{"formula": "MgPb2SnTe3S", "sg": "Pm", "xc": "r2SCAN+rVV10", "remark": "doubtful: the cell and its end members may not have kept one structure", "enthalpy of mixing ΔH_mix from the P2/m end members MgPb2SnTe4 and MgPb2SnS4 [meV per atom]": 17.05}